DFT results

According to vdW-DF-C09, Nᵢ (q = 0) in indium gallium zinc oxide (InGaZnO₄) in #160 (supercell of 28 atoms) has a net magnetic moment of the simulation cell (spin only) of 1.015 μB and a highest spin moment of any atom of 0.637 μB. At the PBEsol+DMFT level, Zn_Al (site 2 of 2) in Al₃Co₄Ta in #139 (1 in every 12 substituted) shows a largest local d moment surviving at long times in the paramagnet of 0.342 μB and a highest instantaneous on-site magnetic moment of the d electrons of 1.394 μB. According to BEEF-vdW, the (100) surface of WPtCu in P4/nmm (4.1 Å film) has a D(E) averaged from about 0.2 eV below to about 0.2 eV above E_F of 0.784 states/eV per atom. At the DFT (r2SCAN) level, the Ag₃AuMg (110) surface in #63 (7.9 Å thin film) shows a D(E) averaged from about 0.2 eV below to about 0.2 eV above E_F of 0.292 states/eV per atom. At the r²SCAN+SOC level, a neutral V vacancy in V3Mo4 in R-3 (28-atom cell) shows a D(E) averaged from about 0.4 eV below to about 0.4 eV above E_F of 0.789 states/eV per atom. According to DFT (r2SCAN), silver astatide (AgAt) in #216 has an average volume per atom of 38.7 A^3/atom. At the WC level, a sheet of Hf4ZrS8Te2 shows an E_vac − E_CBM of 5.11 eV. According to DFT (LDA), the BiAgSrBa (110) surface in #216 (8.6 Å thin film) (remark: doubtful) has an E_vac − E_F of 2.73 eV. According to PET-OMat-S (machine-learned potential), Pd5Te in C2/m has a lowest Γ-point phonon frequency excluding acoustic modes (imaginary reported as negative) of 55.99 cm^-1. At the LDA+SOC level, a (001) film of Au3In (about 10 Å thick, with Al for the outermost In) (remark: doubtful) shows a D(E) averaged from about 0.2 eV below to about 0.2 eV above E_F of 0.351 states/eV per atom. At the DFT (PBEsol) level, Gd_Ta in double perovskite strontium aluminum tantalate (1 in every 4 substituted) shows a unit-cell edge length a of 7.845 Å, an average of the 6 shortest interatomic distances from the doping site of 2.155 Å and a volume change per atom of 2.953 %. According to WC, a slab model of the (101) surface of Sc₂Sb (ca. 7 Å thick) has a D(E) averaged from about 0.2 eV below to about 0.2 eV above E_F of 1.301 states/eV per atom. At the DFT (PBEsol) level, a slab model of the (100) surface of ZrYGe (film thickness ~8 Å, plane indexed on the ordered lattice, Dy replacing the outermost Y atoms) shows a calculated band-gap energy of 0.00 eV. At the DFT (r2SCAN) level, Sn_Al in sodalite-type C4A3 (1 in every 12 substituted) shows a net magnetic moment of the simulation cell (spin only) of 1 μB and a highest spin moment of any atom of 0.135 μB. According to DFT (LDA), the Ti₂Si (10-10) surface in #189 (17.7 Å thin film) has an E_vac − E_F of 3.97 eV. According to r²SCAN+D3(BJ)-ATM, Cd_Zn (q = 0) in Zn₂CdSTe₂ in #21 (supercell of 24 atoms) has a calculated largest eigenvalue gap in the neighborhood of the Fermi level of 0.354 eV and a calculated HOMO-LUMO energy gap ΔE_HL of 0.354 eV. At the DFT (r2SCAN) level, an atomically thin sheet of ordered InSe₀.₅S₀.₅ (remark: doubtful) shows a direction-averaged hole mass m_h (harmonic mean) of 4.051 m₀. According to DFT (r2SCAN), Co₈Mo in #139 (remark: doubtful) has an average volume per atom of 11.3 A^3/atom. According to PBEsol+DMFT, the InNiCoSb (100) surface in #4 (9.7 Å thin film) has a largest local d moment surviving at long times in the paramagnet of 0.456 μB, a highest instantaneous on-site magnetic moment of the d electrons of 1.450 μB and a m*/m_band of 1.656. According to DFT (r2SCAN), Ge_In in InCo₄Se₈ in #216 (1 in every 4 substituted) has a D(E) averaged from about 0.4 eV below to about 0.4 eV above E_F of 0.497 states/eV per atom. According to DFT (PBEsol), ordered Cs₁.₅K₀.₅AgSb₀.₅As₀.₅ in #6 has an average volume per atom of 36.2 A^3/atom. At the hybrid DFT (HSE06) level, the BiGaPt₂Zr₂ (110) surface in #122 (4.5 Å thin film) (remark: doubtful: it includes the strain energy of another functional's geometry) shows a γ_surf of 1.61 J m-2. At the hybrid DFT (HSE06) level, a neutral S vacancy (site 1 of 2) in a sheet of ZrS2Br2 (30-atom cell) shows a calculated largest eigenvalue gap in the neighborhood of the Fermi level of 2.534 eV and a calculated HOMO-LUMO energy gap ΔE_HL of 2.534 eV. At the MACE-MPA-0 (machine-learned potential) level, the (101) surface of Mg4FeRh5 in P4/mmm (6.0 Å film) shows a γ_surf of 1.82 J m-2. According to SevenNet-l3i5 (machine-learned potential), Cd₃CuSc₃Si₂ in #189 has a Hill-averaged shear modulus G_H of 31.54 GPa, a Hill-averaged Young's modulus of 85.03 GPa, a C11 of 130.5 GPa, a C12 of 71.80 GPa, a C13 of 79.11 GPa and a C33 of 118.5 GPa. At the DFT (PBEsol) level, VZr₂CN₂ in #156 shows a D(E) averaged from about 0.4 eV below to about 0.4 eV above E_F of 0.419 states/eV per atom. At the DFT (PBEsol) level, Au_Co in L10 PtCo in #123 (1 in every 16 substituted) shows a ΔE_sub of 0.67 eV. At the hybrid DFT (HSE06) level, InMgBr₃ in #62 shows a calculated largest eigenvalue gap in the neighborhood of the Fermi level of 2.675 eV and a calculated HOMO-LUMO energy gap ΔE_HL of 2.675 eV. At the DFT (PBEsol) level, the InRh₂Ba (10-10) surface in #166 (4.0 Å thin film) shows a γ_surf of 1.07 J m-2. At the r²SCAN+rVV10 level, the (001) surface of Cu2ZrS3 in C2/m (6.4 Å film) shows an ionization potential of 4.64 eV. At the hybrid DFT (HSE06) level, the orthorhombic nickel diselenide (001) surface (3.6 Å thin film) (remark: doubtful: it includes the strain energy of another functional's geometry) shows a γ_surf of 0.14 J m-2. At the DFT (PBEsol) level, InPd₆Sb in #187 shows a unit-cell edge length a of 5.642 Å, a lattice constant c of 4.556 Å, a ρ of 11.57 g/cc, a mean nearest-neighbour (NN) spacing of 2.798 Å and a mean separation ⟨d⟩ between palladium and its 12 closest neighbors of 2.810 Å.